Calculated properties

1. OH-functionalized amorphous InGaZnO4 (6.9 groups/nm²), reaction O-H* + Zr(NMe2)4 → O-Zr(NMe2)3* + HNMe2 (first ligand exchange), lateral cell size 1.16 nm²: r2SCAN+rVV10 (remark: one patch of a glass that a learned potential made) newly formed Zr–O bond distance in the final state 2.14 Å